DFT results

## orthorhombic scandium sulfide Sc₂S₃ (space group Fddd), point defect Cu(Sc) (site 2 of 2), 1 in 16
r2SCAN+D3(BJ)-ATM results
substitution energy: 6.82 eV

## ε-InSe, point defect Rh(In) (site 2 of 2), 1 in 16
LDA results
remark: doubtful: it includes the strain energy of another functional's geometry
substitution energy: 2.22 eV

## tetragonal rubidium strontium cadmium arsenide Rb₂SrCdAs₂ (space group P4̄m2), point defect Ga(Cd), 1 in 4
PBEsol results
substitution energy: 0.60 eV

## CaFeCoC2 (space group I-4m2), Zr substituting for Ca, 1 in 5
PBEsol results
substitution energy: 0.42 eV